| compound | space group | method | average QTAIM charge of Mg [e] | average QTAIM charge of Zr [e] | average QTAIM charge of Rh [e] |
|---|---|---|---|---|---|
| Rh<sub>2</sub>ZrMg | P4/mmm, tetragonal | r2SCAN meta-GGA | 1.59 | 1.61 | -1.60 |